First-principles data

Compound; Space group; Functional; Result
CsPaSb2; R-3m; r2SCAN+SOC; "valence-band spin-splitting energy 0.00 meV; linear-in-k valence-band spin-splitting parameter 0.00 eV Å; conduction-band spin splitting 0.00 meV; linear spin-splitting coefficient of the conduction band 0.00 eV Å"
LiMn(PO4)F; P-1; r2SCAN+U; "d_NN(P–O) 1.53 Å; d_NN(Li–F) 1.88 Å; d_NN(Mn–O) 1.88 Å"
Ti5VPd4; P4/mmm; r²SCAN; "d_NN(Ti–V) 2.66 Å; d_NN(Ti–Pd) 2.74 Å"
Ca2LaTaN4; Pmn21; r²SCAN; energy separation between the two highest valence bands 0.06 eV